At the DFT-HSE06 level, a (100)-oriented TbNi₂P₂ surface (space group I4/mmm) (3.8 Å film) shows a computed E_gap of 0.00 eV. According to rev-vdW-DF2, a Nb-for-Cu substitution in Cu₃AsS₄ (space group P4̄3m) (1 in 12) (remark: doubtful: the average over energy may be far from the value at the Fermi level itself, and can even change the other way) has a density of states within about 0.4 eV of the Fermi energy of 0.345 states/eV per atom.